GdAg2FeO4 in P-3m1, trigonal | r²SCAN+U | shortest Ag–O distance: 2.07 Å | shortest Fe–O distance: 2.12 Å | shortest Gd–O distance: 2.26 Å
ZrFeIr in Imma | DFT-r2SCAN | NN Fe–Fe separation: 2.46 Å | shortest Fe–Ir distance: 2.56 Å | shortest Zr–Ir distance: 2.94 Å
NpTe in Pm-3m | r²SCAN+rVV10 | shortest Np–Te distance: 3.31 Å
Sc6Sb3As2Te in C2/m, monoclinic | DFT-r2SCAN | shortest Sc–As distance: 2.75 Å | shortest Sc–Sb distance: 2.84 Å | shortest Sc–Te distance: 2.92 Å
Ba6Au2O in P21/c, monoclinic | DFT-r2SCAN | shortest Ba–O distance: 2.72 Å | shortest Ba–Au distance: 3.27 Å
Zr2Ge in I4/mcm, tetragonal | DFT-r2SCAN | NN Ge–Ge separation: 2.70 Å | shortest Zr–Ge distance: 2.86 Å
Bi3InS6 in R3m, rhombohedral | r²SCAN+rVV10 | shortest In–S distance: 2.56 Å | shortest Bi–S distance: 2.71 Å
BaSr2Au in R3m, rhombohedral | DFT-r2SCAN | shortest Sr–Au distance: 3.12 Å | shortest Ba–Sr distance: 4.54 Å
K3Pa3PuSe8 in R-3m | r²SCAN+rVV10 | shortest Pa–Se distance: 2.89 Å | shortest Pu–Se distance: 2.95 Å | shortest K–Se distance: 3.27 Å
C7H5Cl2NO2 in P212121, orthorhombic | r²SCAN+rVV10 | shortest H–O distance: 0.99 Å | shortest H–N distance: 1.02 Å | shortest C–H distance: 1.08 Å | shortest C–O distance: 1.25 Å | NN C–C separation: 1.38 Å | shortest C–Cl distance: 1.73 Å
LaPdPtIn2 in P4/nmm, tetragonal | DFT-r2SCAN | shortest Pt–In distance: 2.62 Å | shortest Pd–In distance: 2.65 Å | shortest La–Pt distance: 3.48 Å
AcScIrO6 in P312, trigonal | DFT-r2SCAN | shortest Ir–O distance: 1.93 Å | shortest Sc–O distance: 2.09 Å | shortest Ac–O distance: 2.52 Å
Sr2Mg12Ga7 in P-3 | DFT-r2SCAN | shortest Mg–Ga distance: 2.78 Å | shortest Sr–Ga distance: 3.39 Å
CaMo2O4 in Cmcm, orthorhombic | r²SCAN+U | shortest Mo–O distance: 2.08 Å | shortest Ca–O distance: 2.27 Å
Cs4CoCl6 in Cc, monoclinic | r²SCAN+U+rVV10 | shortest Co–Cl distance: 2.25 Å | shortest Cs–Cl distance: 3.29 Å
Ba5Eu in Cmmm, orthorhombic | DFT-r2SCAN | shortest Ba–Eu distance: 4.09 Å | NN Ba–Ba separation: 4.34 Å
Ba2CoNpO6 in Fm-3m, cubic | r²SCAN+U | shortest Np–O distance: 2.07 Å | shortest Co–O distance: 2.11 Å | shortest Ba–O distance: 2.95 Å
Mg3Ni6Ga2 in Im-3m, cubic | DFT-r2SCAN | shortest Ni–Ga distance: 2.37 Å | shortest Mg–Ni distance: 2.63 Å
CeRuB2 in Pnma, orthorhombic | DFT-r2SCAN | NN B–B separation: 1.72 Å | shortest Ru–B distance: 2.25 Å | shortest Ce–B distance: 2.71 Å
RhPd14Pt in Amm2, orthorhombic | DFT-r2SCAN | NN Pd–Pd separation: 2.75 Å | shortest Rh–Pd distance: 2.75 Å | shortest Pd–Pt distance: 2.76 Å
Rb2AcPaTe4 in P2/m, monoclinic | r²SCAN+rVV10 | shortest Pa–Te distance: 3.20 Å | shortest Ac–Te distance: 3.32 Å | shortest Rb–Te distance: 3.59 Å
Ca2InAl in Fm-3m | DFT-r2SCAN | shortest Ca–Al distance: 3.27 Å | shortest Ca–In distance: 3.27 Å
Ba2CaS3 in P-3m1, trigonal | r²SCAN+rVV10 | shortest Ca–S distance: 2.94 Å | shortest Ba–S distance: 3.15 Å
Ba4CaSe5 in R-3m, rhombohedral | r²SCAN+rVV10 | shortest Ca–Se distance: 3.07 Å | shortest Ba–Se distance: 3.28 Å
C13H9BF2N2S in Cc | r²SCAN+rVV10 | shortest C–H distance: 1.08 Å | shortest C–N distance: 1.34 Å | NN C–C separation: 1.36 Å | shortest B–F distance: 1.39 Å | shortest C–S distance: 1.69 Å
Pd2AuZn2 in P4/mbm, tetragonal | DFT-r2SCAN | shortest Pd–Zn distance: 2.54 Å | shortest Au–Zn distance: 2.77 Å
Cs3Rb3SrI8 in R-3m | r²SCAN+rVV10 | shortest Sr–I distance: 3.30 Å | shortest Rb–I distance: 3.64 Å | shortest Cs–I distance: 3.80 Å
YScRuAg in P4mm, tetragonal | DFT-r2SCAN | shortest Sc–Ru distance: 2.77 Å | shortest Y–Ru distance: 2.94 Å | shortest Sc–Ag distance: 2.97 Å
K2P in R-3m | r²SCAN+rVV10 | NN P–P separation: 2.31 Å | shortest K–P distance: 3.11 Å
LiTaIrAl in F-43m, cubic | DFT-r2SCAN | shortest Li–Al distance: 2.65 Å | shortest Li–Ta distance: 2.65 Å | shortest Ta–Ir distance: 2.65 Å
TaNi15Cu4 in P4/mmm, tetragonal | DFT-r2SCAN | shortest Ni–Cu distance: 2.46 Å | NN Ni–Ni separation: 2.46 Å | shortest Ta–Ni distance: 2.51 Å
RbYZnCl6 in P-31c | r²SCAN+rVV10 | shortest Zn–Cl distance: 2.47 Å | shortest Y–Cl distance: 2.64 Å | shortest Rb–Cl distance: 3.23 Å